Ca₂CrF₆ (space group P2₁/c) by r²SCAN+U => bulk modulus B_0 39 GPa
CsRbGeI₄ (space group I4mm) by r²SCAN+rVV10 => 5p-projected electron count per Cs site in the occupied bands 6.0, centre of gravity of the occupied Cs 5p states with respect to the top of the valence band -8.36 eV, 4p-projected electron count per Rb site in the occupied bands 6.0, centre of gravity of the occupied Rb 4p states with respect to the top of the valence band -11.19 eV, 4s-projected electron count per Ge site in the occupied bands 1.9, centre of gravity of the occupied Ge 4s states with respect to the top of the valence band -7.14 eV
RbLiTcBr₆ (space group P3̄1c) by r²SCAN+rVV10 shifted to the HSE06 gap => long-wavelength refractive index 1.95, electronic part of the relative permittivity (ε_el) 3.80, RI at 589 nm 2.07, birefringence in the long-wavelength limit 0.037, birefringence at 589 nm 0.068, Abbe value 8.3
KNa₂VF₆ (space group P2₁/c) by r²SCAN+U => saturation magnetization 0.16 T